Computed values

beta-Si3N4 (10-10) (clean surface), Br atom (bonded to H, and to Si of the surface) of intact adsorbed HBr, adsorbate coverage of 0.76 per nm² by r2SCAN on r2SCAN+rVV10 geometries (remark: at best metastable, as a reacted form is lower; less sure, as electrons probably drifted into a level that the hole pulls down) → final-state Bader charge of Br, including the core-hole charge 0.34 e, adsorbate Bader electron gain in the core-hole state (overstates charge transfer) 0.31
substitutional Ga on an Hf site near the amorphous HfO2/amorphous InGa3Zn2O8 interface, 1.9 Å into the amorphous HfO2 from interface 1, at a site bonded to 6 O, Fermi level at the VBM of amorphous InGa3Zn2O8, against α-Ga and hcp Hf by HSE06 (remark: one site in one model; not converged with the cell's size; a hybrid's energy for a metal is a doubtful reference; not checked against measurements) → formation energy for a defect charge of +1 4.76 eV